DFT results

Within PBEsol, Heusler NbNi2Ga is found to have a bulk modulus of 205 GPa.
Within PBEsol, ordered In0.5Sc0.5N (P-4m2) is found to have a bulk modulus of 141 GPa.
Within PBEsol, NaYS2 (R-3m) (at 1 GPa) is found to have a bulk modulus of 53 GPa.
Within PBEsol, SnSb (tin antimonide) (Fm-3m) (on the lattice of SnAs) is found to have a bulk modulus of 137 GPa.